Simulation summary

## surface reaction chd(ads) → cyclo[CH2CHCHCHCHCH](ads) + H(ads) on Rh(100), chd: 1,3-cyclohexadiene
harmonic transition-state theory on rev-vdW-DF2 results
remark: this method missed its lab check on barriers
log10 of the forward rate constant in s⁻¹ (200 °C): 12.1
log10 of the forward rate constant in s⁻¹ (300 °C): 12.3
log10 of the forward rate constant in s⁻¹ (400 °C): 12.4
log10 of the backward rate constant in s⁻¹ (300 °C, per site at unit coverages): 5.5
log10 of the reaction probability per collision from the gas (300 °C): 0.0